Simulation summary

compound; space group; functional; static dielectric constant
cubic ordered Mg0.75Zn0.25Se; P-43m, no. 215; GGA-PBEsol; 7.9